(101)-oriented alpha-cristobalite SiO2 with 4.9 Q3 Si-OH surface sites per nm², band of the O-H stretch of weakly hydrogen-bonded OH bonded to Si (the lower in wavenumber of 2 such; 2 modes per cell) at the reacting site before the step O-H* + HfBr4 → O-HfBr3* + HBr, cell covering 1.6 square nanometres by r2SCAN+rVV10 → average length of the bonds undergoing the stretching vibration 0.968 angstrom, longitudinal Cartesian force constant between the bonded atoms 47.1 eV/Å², hydrogen-bonded H···O separation 2.30 angstrom